4H-SiC in P63mc, vacancy of C next to interstitial H, 4H polytype, charge 0, spin 1/2, on the quasi-cubic site of C, about Cs symmetry, nucleus: Si with 4 C at 1.88 to 1.91 Å, 6.25 Å from the atom with the most spin
functional: PBEsol on HSE06 geometries
spin-up minus spin-down electron count in the atom's Voronoi cell: 0.015 electrons